{"formula": "amorphous SiO2 with a surface OH density of 4.1 nm⁻²", "case": "band of the antisymmetric deformation of SiH3 bonded to O (2 modes per cell) at the reacting site before the step O-H* + O-SiH3* → (O)2SiH2* + H2 (earlier: SiH3(NiPr2) binds at O-H and loses NiPr2 as HNiPr2), lateral cell size 1.5 nm²", "xc": "rev-vdW-DF2", "remark": "such values missed their lab check in r2SCAN+rVV10; one small patch, and a learned potential made the glass", "intensity-weighted centroid of the harmonic frequencies [cm^-1]": 928}
{"formula": "clean (2 × 1) Si(001) surface", "case": "band of the wag of PH2 bonded to Si (one mode per cell) at the reacting site after the step PH3(g) → PH2* + H* (at the two atoms of one dimer (bare Si and bare Ge)), lateral cell size 2.4 nm²", "xc": "r2SCAN+rVV10", "remark": "the product may have lower forms", "harmonic vibrational frequency [cm^-1]": 640, "harmonic band position after H → D exchange [cm^-1]": 497}